Simulation summary

SnH2(PH3)⁺ → PH3⁺ + SnH2 (gas phase) by ωB97M-V//ωB97X-D3(BJ) (remark: not checked against measurements) -> dissociation energy D_0 2.93 eV
fragmentation [GaBr]⁺ → [Ga]⁺ + Br (gas phase) by ωB97M-V//ωB97X-D3(BJ) (remark: not checked against measurements) -> dissociation energy D_0 0.40 eV
gas-phase dissociation Sb(SiMe3)⁻ → Sb⁻ + SiMe3 by ωB97M-V//ωB97X-D3(BJ) (remark: not checked against measurements) -> dissociation energy D_0 2.82 eV
the gas-phase dissociation BCl3(OMe2)⁺ → BCl3⁺ + Me2O by ωB97M-V//ωB97X-D3(BJ) (remark: not checked against measurements) -> dissociation energy D_0 2.12 eV
gas-phase dissociation InMe2(NEt2)⁻ → InMe(NEt2) + CH3⁻ by ωB97M-V//ωB97X-D3(BJ) (remark: not checked against measurements) -> dissociation energy D_0 3.02 eV
the gas-phase dissociation SiF2(OiPr)⁺ → SiF(OiPr)⁺ + F by ωB97M-V//ωB97X-D3(BJ) (remark: not checked against measurements) -> dissociation energy D_0 6.11 eV
GaF2I⁺ → I⁺ + GaF2 in the gas phase by ωB97M-V//ωB97X-D3(BJ) (remark: not checked against measurements) -> dissociation energy D_0 2.85 eV
the gas-phase dissociation MoO2(NH2)2⁺ → MoO2(NH2) + NH2⁺ by ωB97M-V//ωB97X-D3(BJ) (remark: not checked against measurements) -> dissociation energy D_0 5.25 eV
gas-phase dissociation GaH3(NMe3)⁻ (in loosely held pieces) → GaH3⁻ + NMe3 by ωB97M-V//ωB97X-D3(BJ) (remark: not checked against measurements; the ion is at best metastable; a dipole-bound anion wouldn't show in this basis) -> dissociation energy D_0 0.17 eV
gas-phase dissociation InO⁺ (in loosely held pieces) → In⁺ + O by ωB97M-V//ωB97X-D3(BJ) (remark: not checked against measurements) -> dissociation energy D_0 0.21 eV
the gas-phase dissociation Mo(CO)2(PMe3)⁻ → Mo(CO)(PMe3)⁻ + CO by ωB97M-V//ωB97X-D3(BJ) (remark: not checked against measurements; far from the other functionals; a ground state's spin is unsure; spin-contaminated) -> dissociation energy D_0 2.52 eV
dissociation of TiH3(SH)⁻ into TiH2(SH)⁻ and H in the gas phase by ωB97M-V//ωB97X-D3(BJ) (remark: not checked against measurements) -> dissociation energy D_0 2.75 eV
the gas-phase dissociation CH2Cl⁺ → CH2⁺ + Cl by ωB97M-V//ωB97X-D3(BJ) (remark: not checked against measurements) -> dissociation energy D_0 5.71 eV
the gas-phase dissociation SiMeI2⁺ → SiMeI + I⁺ by ωB97M-V//ωB97X-D3(BJ) (remark: not checked against measurements) -> dissociation energy D_0 5.17 eV
gas-phase dissociation tBuSH⁻ (in loosely held pieces) → (CH3)2CSH⁻ + CH3, parent molecule: tert-butanethiol by ωB97M-V//ωB97X-D3(BJ) (remark: not checked against measurements; the ion is at best metastable) -> dissociation energy D_0 2.44 eV
gas-phase dissociation IrMeCl⁺ → IrMe⁺ + Cl by ωB97M-V//ωB97X-D3(BJ) (remark: not checked against measurements) -> dissociation energy D_0 3.02 eV